Calculated properties

## LiRhTe2 (space group P-3m1)
optB86b-vdW results
DOS near EF (about ±0.2 eV): 0.317 states/eV per atom
average band velocity magnitude at EF: 3.813 10⁵ m/s

## Nb2Ta3 (space group C2/m)
mBEEF results
DOS near EF (about ±0.2 eV): 1.367 states/eV per atom